DFT results

PBEsol ΔSCF on r2SCAN+rVV10 geometries predicts that a surface Al atom (bonded to 9 Al, and to Ru of the adsorbate; 0.1 Å above the adsorbate-free surface's top heavy atom) beside the adsorbed product of the step RuCp2 → Ru(C5H5)* + C5H5* on Al(111) (clean surface) (coverage 0.91 × 10¹⁴ cm⁻²) (remark: its lab check passed, but had no case like this; the product may have lower forms) has a core-level Al 2p3/2 binding energy (from the Fermi level, calibrated to one measured line) of 72.79 eV and a core-level Al 2p3/2 binding-energy shift (relative to the substrate's own line) of 0.15 eV.
HSE06 ΔSCF on r2SCAN+rVV10 geometries predicts that a surface Al atom (bonded to 3 O, and to N of the adsorbate; 0.3 Å above the adsorbate-free surface's top heavy atom) beside intact adsorbed HNEtMe on pristine α-Al2O3(0001) (coverage 0.73 × 10¹⁴ cm⁻²) (remark: its calibration, in a metal, may not carry over) has a core-level Al 2p3/2 binding energy (from the vacuum level of the adsorbate-free surface, calibrated to one measured line) of 78.14 eV.
r2SCAN ΔSCF on r2SCAN+rVV10 geometries predicts that a surface Al atom (bonded to 3 N, and to As of the adsorbate; 0.1 Å below the adsorbate-free surface's top heavy atom) beside intact adsorbed AsH3 on clean AlN(10-10) (coverage 1.08 × 10¹⁴ cm⁻²) (remark: its lab check passed, but had no case like this; its calibration, in a metal, may not carry over; at best metastable, as a reacted form is lower) has a core-level Al 2p3/2 binding energy (from the vacuum level of the adsorbate-free surface, calibrated to one measured line) of 77.97 eV.
r2SCAN ΔSCF on r2SCAN+rVV10 geometries predicts that an Al atom (in CH4Al; bonded to H and C, and to 2 O of the surface) of the adsorbed product of the step O-AlMe(OiPr)* → O-AlHMe* + Me2C=O (earlier: AlMe2(OiPr) monomer binds at O-H and loses Me as CH4) on α-cristobalite SiO2(101) slab with single (Q3) silanols at a coverage of 4.9 nm⁻² (coverage 0.61 × 10¹⁴ cm⁻²) (remark: its lab check passed, but had no case like this; its calibration, in a metal, may not carry over; the product may have lower forms) has a core-level Al 2p3/2 binding energy (from the vacuum level of the adsorbate-free surface, calibrated to one measured line) of 79.33 eV.